First-principles data

r2SCAN+rVV10 predicts that tetragonal AIS (space group No. 115) (temperature: 300) has a lattice thermal conductivity in its best direction at 300 K by the Boltzmann equation in r2SCAN of 1.39 W/(m K), a mean lattice thermal conductivity with one isotope of each element at 300 K by the Boltzmann equation in r2SCAN of 1.14 W/(m K), a share of the heat-carrying phonons' scattering that is by four-phonon collisions at 300 K by the Boltzmann equation in r2SCAN of 43.2 %, a free path beyond which half of the heat is carried at 300 K by the Boltzmann equation in r2SCAN of 5.6 nm, a lattice thermal conductivity along a at 300 K by the Boltzmann equation in r2SCAN of 1.39 W/(m K) and a lattice thermal conductivity along b at 300 K by the Boltzmann equation in r2SCAN of 1.39 W/(m K).
r2SCAN predicts that orthorhombic Mg2NbO2F3 (space group No. 31) (temperature: 300) has a lattice thermal conductivity in its best direction at 300 K by the Boltzmann equation in r2SCAN of 24.66 W/(m K), a mean lattice thermal conductivity with one isotope of each element at 300 K by the Boltzmann equation in r2SCAN of 14.82 W/(m K), a share of the heat-carrying phonons' scattering that is by four-phonon collisions at 300 K by the Boltzmann equation in r2SCAN of 5.6 %, a free path beyond which half of the heat is carried at 300 K by the Boltzmann equation in r2SCAN of 23.0 nm, a lattice thermal conductivity along a at 300 K by the Boltzmann equation in r2SCAN of 24.66 W/(m K) and a lattice thermal conductivity along b at 300 K by the Boltzmann equation in r2SCAN of 4.10 W/(m K).
In experiments on AlF3 (phase not stated), the thermal conductivity is 0.31 W/(m K) (cross-plane, 0.194-0.544 um film on sapphire). r2SCAN predicts that pyrochlore aluminum trifluoride (temperature: 300, grain: 20) has a lattice thermal conductivity in its best direction at 300 K by the Boltzmann equation in r2SCAN of 14.01 W/(m K), a mean lattice thermal conductivity with one isotope of each element at 300 K by the Boltzmann equation in r2SCAN of 14.01 W/(m K), a share of the heat-carrying phonons' scattering that is by four-phonon collisions at 300 K by the Boltzmann equation in r2SCAN of 3.9 %, a free path beyond which half of the heat is carried at 300 K by the Boltzmann equation in r2SCAN of 48.1 nm, a lattice thermal conductivity along a at 300 K by the Boltzmann equation in r2SCAN of 14.01 W/(m K) and a lattice thermal conductivity along b at 300 K by the Boltzmann equation in r2SCAN of 14.01 W/(m K).
r2SCAN gives orthorhombic MgAl2GeN4 (space group No. 31) (temperature: 300) a lattice thermal conductivity in its best direction at 300 K by the Boltzmann equation in r2SCAN of 93.43 W/(m K), a mean lattice thermal conductivity with one isotope of each element at 300 K by the Boltzmann equation in r2SCAN of 97.92 W/(m K), a share of the heat-carrying phonons' scattering that is by four-phonon collisions at 300 K by the Boltzmann equation in r2SCAN of 1.6 %, a free path beyond which half of the heat is carried at 300 K by the Boltzmann equation in r2SCAN of 360.3 nm, a lattice thermal conductivity along a at 300 K by the Boltzmann equation in r2SCAN of 90.56 W/(m K) and a lattice thermal conductivity along b at 300 K by the Boltzmann equation in r2SCAN of 83.42 W/(m K).
r2SCAN gives CsAlS2 (space group C2/c) (temperature: 300) a lattice thermal conductivity in its best direction at 300 K by the Boltzmann equation in r2SCAN of 1.98 W/(m K), a mean lattice thermal conductivity with one isotope of each element at 300 K by the Boltzmann equation in r2SCAN of 1.58 W/(m K), a share of the heat-carrying phonons' scattering that is by four-phonon collisions at 300 K by the Boltzmann equation in r2SCAN of 11.0 %, a free path beyond which half of the heat is carried at 300 K by the Boltzmann equation in r2SCAN of 33.0 nm, a lattice thermal conductivity along a at 300 K by the Boltzmann equation in r2SCAN of 1.98 W/(m K) and a lattice thermal conductivity along b at 300 K by the Boltzmann equation in r2SCAN of 1.98 W/(m K).
r2SCAN predicts that rhombohedral GaAlO3 (space group No. 148) (temperature: 300) has a lattice thermal conductivity in its best direction at 300 K by the Boltzmann equation in r2SCAN of 17.56 W/(m K), a mean lattice thermal conductivity with one isotope of each element at 300 K by the Boltzmann equation in r2SCAN of 16.20 W/(m K), a share of the heat-carrying phonons' scattering that is by four-phonon collisions at 300 K by the Boltzmann equation in r2SCAN of 3.9 %, a free path beyond which half of the heat is carried at 300 K by the Boltzmann equation in r2SCAN of 66.2 nm, a lattice thermal conductivity along a at 300 K by the Boltzmann equation in r2SCAN of 15.33 W/(m K) and a lattice thermal conductivity along b at 300 K by the Boltzmann equation in r2SCAN of 15.33 W/(m K).
r2SCAN predicts that rhombohedral ZnSiCO (space group No. 160) (temperature: 300, grain: 20) has a lattice thermal conductivity in its best direction at 300 K by the Boltzmann equation in r2SCAN of 36.23 W/(m K), a mean lattice thermal conductivity with one isotope of each element at 300 K by the Boltzmann equation in r2SCAN of 37.61 W/(m K), a share of the heat-carrying phonons' scattering that is by four-phonon collisions at 300 K by the Boltzmann equation in r2SCAN of 6.5 %, a free path beyond which half of the heat is carried at 300 K by the Boltzmann equation in r2SCAN of 96.6 nm, a lattice thermal conductivity along a at 300 K by the Boltzmann equation in r2SCAN of 36.23 W/(m K) and a lattice thermal conductivity along b at 300 K by the Boltzmann equation in r2SCAN of 36.23 W/(m K).
r2SCAN gives tetragonal lithium metaborate (temperature: 300) a lattice thermal conductivity in its best direction at 300 K by the Boltzmann equation in r2SCAN of 37.82 W/(m K), a mean lattice thermal conductivity with one isotope of each element at 300 K by the Boltzmann equation in r2SCAN of 36.46 W/(m K), a share of the heat-carrying phonons' scattering that is by four-phonon collisions at 300 K by the Boltzmann equation in r2SCAN of 4.0 %, a free path beyond which half of the heat is carried at 300 K by the Boltzmann equation in r2SCAN of 72.1 nm, a lattice thermal conductivity along a at 300 K by the Boltzmann equation in r2SCAN of 33.99 W/(m K) and a lattice thermal conductivity along b at 300 K by the Boltzmann equation in r2SCAN of 33.99 W/(m K).
r2SCAN+rVV10 predicts that MgZn3S4 (space group I-42m) (temperature: 300) has a lattice thermal conductivity in its best direction at 300 K by the Boltzmann equation in r2SCAN of 19.89 W/(m K), a mean lattice thermal conductivity with one isotope of each element at 300 K by the Boltzmann equation in r2SCAN of 20.65 W/(m K), a share of the heat-carrying phonons' scattering that is by four-phonon collisions at 300 K by the Boltzmann equation in r2SCAN of 13.1 %, a free path beyond which half of the heat is carried at 300 K by the Boltzmann equation in r2SCAN of 288.7 nm, a lattice thermal conductivity along a at 300 K by the Boltzmann equation in r2SCAN of 19.89 W/(m K) and a lattice thermal conductivity along b at 300 K by the Boltzmann equation in r2SCAN of 19.89 W/(m K).
r2SCAN predicts that trigonal Al4Rh2O9 (space group No. 165) (temperature: 300) has a lattice thermal conductivity in its best direction at 300 K by the Boltzmann equation in r2SCAN of 17.23 W/(m K), a mean lattice thermal conductivity with one isotope of each element at 300 K by the Boltzmann equation in r2SCAN of 17.01 W/(m K), a share of the heat-carrying phonons' scattering that is by four-phonon collisions at 300 K by the Boltzmann equation in r2SCAN of 2.5 %, a free path beyond which half of the heat is carried at 300 K by the Boltzmann equation in r2SCAN of 61.6 nm, a lattice thermal conductivity along a at 300 K by the Boltzmann equation in r2SCAN of 16.76 W/(m K) and a lattice thermal conductivity along b at 300 K by the Boltzmann equation in r2SCAN of 16.76 W/(m K).
r2SCAN predicts that YAl7N8 (space group Cm) has a lattice thermal conductivity in its best direction at 300 K by the Boltzmann equation in r2SCAN of 42.90 W/(m K).
r2SCAN+rVV10 gives LuHfPO2 (space group P3m1) (temperature: 300) a lattice thermal conductivity in its best direction at 300 K by the Boltzmann equation in r2SCAN of 12.32 W/(m K), a mean lattice thermal conductivity with one isotope of each element at 300 K by the Boltzmann equation in r2SCAN of 12.11 W/(m K), a share of the heat-carrying phonons' scattering that is by four-phonon collisions at 300 K by the Boltzmann equation in r2SCAN of 4.0 %, a free path beyond which half of the heat is carried at 300 K by the Boltzmann equation in r2SCAN of 57.0 nm, a lattice thermal conductivity along a at 300 K by the Boltzmann equation in r2SCAN of 12.32 W/(m K) and a lattice thermal conductivity along b at 300 K by the Boltzmann equation in r2SCAN of 12.32 W/(m K).